First-principles data

corundum-type Ti2O3 [R-3c] / r2SCAN / density ρ 4.63 g/cm3 / atomization energy per atom 6.74 eV/atom / electronic DOS g(E_F) 0.214 per eV per atom [experimental value: density = 4.486 g/cm³ (298 K), cohesive energy = 6.641 eV per atom (heats of formation)]
Lu2ScRuC4 [Immm] / r2SCAN / density ρ 9.10 g/cm3 / decomposition energy ΔE_d (compound minus competing phases) 3 meV per atom / atomization energy per atom 6.69 eV/atom / electronic DOS g(E_F) 0.35 per eV per atom
ScAsPo [P4/nmm] / r2SCAN+rVV10 / density ρ 7.23 g/cm3 / decomposition energy ΔE_d (compound minus competing phases) 139 meV per atom / atomization energy per atom 4.18 eV/atom / electronic DOS g(E_F) 0.47 per eV per atom
AgKSe [P4/nmm] / r2SCAN / density ρ 4.80 g/cm3 / decomposition energy ΔE_d (compound minus competing phases) 19 meV per atom / atomization energy per atom 2.89 eV/atom [experimental value: density = 4.84 g/cm³ (PbFCl type, X-ray density, X-ray diffraction)]
Rh6SrAs4 [P-6m2] / r2SCAN / density ρ 9.57 g/cm3 / decomposition energy ΔE_d (compound minus competing phases) 15 meV per atom / atomization energy per atom 4.85 eV/atom / electronic DOS g(E_F) 0.48 per eV per atom
K2O (dipotassium monoxide) [P42/mnm] / r2SCAN / density ρ 2.03 g/cm3 / decomposition energy ΔE_d (compound minus competing phases) 73 meV per atom / atomization energy per atom 2.61 eV/atom [experimental value: K2O (Fm-3m): density = 2.3 g/cm³ (298 K), cohesive energy = 2.72 eV per atom (heats of formation)]
Cu2ZrTeI4 [I4/m] / r2SCAN+rVV10 / density ρ 5.76 g/cm3 / decomposition energy ΔE_d (compound minus competing phases) 180 meV per atom / atomization energy per atom 3.33 eV/atom
Na2Th2P3F [R3m] / r2SCAN / density ρ 5.16 g/cm3 / decomposition energy ΔE_d (compound minus competing phases) 137 meV per atom / atomization energy per atom 4.77 eV/atom
Ga (elemental gallium) [R-3m] / r2SCAN+rVV10 / density ρ 6.38 g/cm3 / atomization energy per atom 2.94 eV/atom / electronic DOS g(E_F) 0.311 per eV per atom [experimental value: Ga (Cmce): cohesive energy = 276 kJ/mol (heat of atomization); Ga (α, Cmce): density = 5.9 g/cm³]
K2RbOI [P4/mmm] / r2SCAN+rVV10 / density ρ 3.32 g/cm3 / atomization energy per atom 2.81 eV/atom
ZrLiCsS3 [Cmcm] / r2SCAN / density ρ 3.67 g/cm3 / decomposition energy ΔE_d (compound minus competing phases) 7 meV per atom / atomization energy per atom 4.55 eV/atom
CuLiGe2Te3 [R3m] / PBE / density ρ 5.80 g/cm3 / decomposition energy ΔE_d (compound minus competing phases) 71 meV per atom / atomization energy per atom 3.06 eV/atom
SnKGeH [R3m] / r2SCAN / density ρ 3.70 g/cm3 / decomposition energy ΔE_d (compound minus competing phases) 16 meV per atom / atomization energy per atom 2.77 eV/atom
Tc4LaCaSi4 [P4/mmm] / r2SCAN / density ρ 6.34 g/cm3 / decomposition energy ΔE_d (compound minus competing phases) 25 meV per atom / atomization energy per atom 5.53 eV/atom / electronic DOS g(E_F) 0.70 per eV per atom
Ag2LiNaTe2 [Pmn21] / r2SCAN+rVV10 / density ρ 5.89 g/cm3 / decomposition energy ΔE_d (compound minus competing phases) 37 meV per atom / atomization energy per atom 2.95 eV/atom
BaCeO3 [Pm-3m] / r2SCAN+rVV10 / density ρ 6.22 g/cm3 / decomposition energy ΔE_d (compound minus competing phases) 51 meV per atom / atomization energy per atom 6.45 eV/atom [experimental value: BaCeO3 (tetragonal): density = 6.363 g/cm³]
Sn2K3O3Br [P-3m1] / r2SCAN+rVV10 / density ρ 3.77 g/cm3 / decomposition energy ΔE_d (compound minus competing phases) 25 meV per atom / atomization energy per atom 3.88 eV/atom
Hf2TiSiO8 [I-4] / r2SCAN+rVV10 / density ρ 7.68 g/cm3 / decomposition energy ΔE_d (compound minus competing phases) 29 meV per atom / atomization energy per atom 7.36 eV/atom
Mo2WSe6 [P-6m2] / r2SCAN+D4 / density ρ 7.31 g/cm3 / decomposition energy ΔE_d (compound minus competing phases) 7 meV per atom
Na3TaO4 (sodium orthotantalate) [I-43m] / r2SCAN / density ρ 5.41 g/cm3 / decomposition energy ΔE_d (compound minus competing phases) 6 meV per atom / atomization energy per atom 5.33 eV/atom
AuCsSi [Immm] / r2SCAN / density ρ 5.59 g/cm3 / decomposition energy ΔE_d (compound minus competing phases) 88 meV per atom / atomization energy per atom 3.17 eV/atom / electronic DOS g(E_F) 0.27 per eV per atom
Sr2KIO6 [R-3] / r2SCAN+rVV10 / density ρ 4.79 g/cm3 / decomposition energy ΔE_d (compound minus competing phases) 24 meV per atom / atomization energy per atom 4.32 eV/atom
Mn5C2 [C2/c], ISPIN = 1 / r2SCAN / density ρ 8.07 g/cm3 / atomization energy per atom 4.23 eV/atom / electronic DOS g(E_F) 0.981 per eV per atom [experimental value: Mn5C2 (C2/c): density = 7.36 g/cm³ (X-ray)]
Cu2BaSi2 [I4/mmm] / r2SCAN / density ρ 5.65 g/cm3 / decomposition energy ΔE_d (compound minus competing phases) 94 meV per atom / atomization energy per atom 4.09 eV/atom / electronic DOS g(E_F) 0.39 per eV per atom